{"compound": "Ti(NMe2)4 adsorbed on bare In0.5Ga0.5As(110)", "system": "non-dissociative adsorption, θ = 0.51 nm⁻²", "method": "r²SCAN+rVV10", "remark": "the alloy is an ordered stand-in", "shortest adsorbate–surface Ti–As distance [angstrom]": 2.85, "shortest adsorbate–surface N–In distance [angstrom]": 2.33, "shortest adsorbate–surface N–Ga distance [angstrom]": 2.08, "largest change in Ti-N bond length on adsorption [angstrom]": 0.262, "largest change in C-N bond length on adsorption [angstrom]": 0.028}